In2GaBP4 (space group No. 39) was studied in PET-OMat-S+D3(BJ) (machine-learned potential), where its atomic volume equals 19.9 A^3/atom.